Simulation summary

| formula | symmetry | system | theory | average volume per atom [Å³ per atom] |
|---|---|---|---|---|
| Be2SiGeP3Sb | P1 | - | MACE-MPA-0 (machine-learned potential) | 19.0 |
| Ru3Sn2Si | No. 65 | - | HSE06 hybrid DFT | 15.0 |
| Ba2MgAl2As4 | No. 12 | - | DFT (PBEsol) | 24.9 |
| WMoAl2 | No. 47 | - | DFT (PBEsol) | 15.1 |
| Pb5SnS5Se | No. 156 | +1.2% biaxial strain in the (0001) plane | r2SCAN meta-GGA | 27.1 |
| Sn3Si7 | No. 119 | at 0.5 GPa | HSE06 hybrid DFT | 23.8 |
| Y2HfN3 | No. 139 | - | r2SCAN meta-GGA | 13.5 |
| BaPtAuGe2 | No. 119 | - | DFT-LDA | 21.2 |
| Cs4Cu3Ag | No. 25 | +2% biaxial strain in the (001) plane | vdW-DF-cx | 38.1 |
| GaGeP | No. 156 | - | HSE06 hybrid DFT | 21.3 |
| Hf2TaSe4Te2 | No. 156 | +0.5% uniaxial strain along [1-100] | HSE06+D3(BJ) | 23.9 |
| Ca4GeS5 | No. 79 | - | r2SCAN meta-GGA | 22.8 |
| SbSO | I4/mmm | - | MACE-MPA-0 (machine-learned potential) | 17.6 |
| W3Ta | No. 223 | - | MACE-MPA-0 (machine-learned potential) | 16.7 |
| Na2RbRhCl6 | No. 146 | - | r2SCAN meta-GGA | 27.1 |
| Ag2CuAsTe4 | No. 82 | +1% biaxial strain in the (110) plane | r2SCAN meta-GGA | 30.0 |